{"compound": "splitting of Al(C2H5)2F* into Al(C2H5)F* + C2H5* on the mixed aluminum/ruthenium-terminated RuAl(110) surface", "method": "harmonic transition-state theory on rev-vdW-DF2", "remark": "this method missed its lab check on barriers", "log10 k_fwd (s⁻¹) at 200 °C": 12.0, "log10 k_fwd (s⁻¹) at 300 °C": 12.1, "log10 k_fwd (s⁻¹) at 400 °C": 12.2, "log10 of the reverse rate coefficient in s⁻¹ per surface site at 300 °C, for unit coverages of the reacting species": 8.9, "log10 of the fraction of gas-phase collisions with the surface that lead to reaction at 300 °C": 0.0}
{"compound": "Al3Sc", "space_group": "Pm-3m", "system": "L12 structure, under a constant hydrostatic tension of 2 GPa, in tension along [100], other stresses relaxed, stress and strain counted from the hydrostatic state", "method": "RPBE", "remark": "past the first instability in r2SCAN", "true stress in tension at 12.5% strain [GPa]": 11.0, "true stress in tension at 15% strain [GPa]": 11.7, "true stress in tension at 17.5% strain [GPa]": 12.3, "true stress in tension at 20% strain [GPa]": 13.1, "true stress in tension at 22.5% strain [GPa]": 13.7, "true stress in tension at 25% strain [GPa]": 14.1}
{"compound": "Si", "system": "substitutional Rh atom, charge state q = 0, spin S = 1/2", "method": "r²SCAN", "remark": "rough, as its electronic state depends on the k-points", "separation between the rhodium atom and each of its 3 nearest silicon atoms [Å]": 2.31, "spring constant along the Rh–Si axis for each of the 3 nearest Si atoms [eV/Å²]": 8.9, "d(Rh–Si) for the 4th nearest Si atom [Å]": 2.34, "k_stretch(Rh–Si) for the 4th nearest Si [eV/Å²]": 8.3}
{"compound": "monoclinic Ga2O3", "system": "C-vacancy pair (C_{O}–V_{O}), O sites with 3 Ga ligands, mean bond length 1.91 Å, and 4 Ga ligands, mean bond length 2.01 Å, net spin moment 1 μB when the charge is +1 and 0 μB when it is 0, metastable geometry at charge +1", "method": "HSE", "remark": "one charge is never the lowest (negative U)", "(+1/0) CTL above the VBM [eV]": 2.36, "donor ionization energy (+1/0) [eV]": 1.85}